Calculated properties

- BiCO3 (R3m): DFT-HSE06 calculated Eg^dir 2.74 eV
- ZnBeTe2 (I-42d): DFT-r2SCAN volume per atom 25.4 Å³/atom
- NaBaCdBi (F-43m), temperature: 300, bands: hse06, carriers: holes, doping: 19: phonons at Γ and the response to a field (r2SCAN+rVV10) low-frequency dielectric constant used as input to AMSET 49.5, effective energy of the polar optical phonons 11 meV
- TiAl5 (P6_322): DFT-r2SCAN volume per atom 16.0 Å³/atom
- CaSn3Te4 (R3m): r2SCAN+rVV10 volume per atom 32.0 Å³/atom
- lanthanum heptatantalate (P-6c2): r2SCAN with independent particles and HSE06's gap, at 589 nm refractive-index anisotropy Δn at 589 nm (when below the direct energy gap) 0.076, refractive index at 589 nm (for photon energies below the direct gap) 2.22
- Gd6WO12 (R-3): DFT-HSE06 calculated Eg 4.39 eV
- Li2PdSn (F-43m), (210) surface: DFT-r2SCAN specific surface energy 0.98 J/m2
- CaAl3 (R-3m): DFT-r2SCAN width of the photon-energy interval showing hyperbolic behaviour 0.00 eV, CIELAB chroma C*ab 1, CIELAB L* 85, a* (+ red, − green) 1, b* value 1, smallest principal value of ħω_p 4.25 eV
- SrAs (P4_12_12): a learned potential, on a structure that the potential relaxed and DFT didn't MLIP-relaxed volume (no DFT relaxation) 31.69 Å³/atom, MLIP formation energy (MLIP-relaxed structure, no DFT relaxation) -1.152 eV per atom, machine-learned force field energy above the hull of competing phases (MLFF-optimised geometry, not optimised by DFT) 101 meV per atom
- Sc3B4O (Imm2): DFT-r2SCAN net magnetic moment μ 0.00 μB per atom
- CdAlSiAs3 (Cc): DFT-r2SCAN theoretical density 4.60 g cm⁻³, signed distance to the hull of all other phases (positive above) 20 meV per atom, cohesive energy Ec 3.31 eV per atom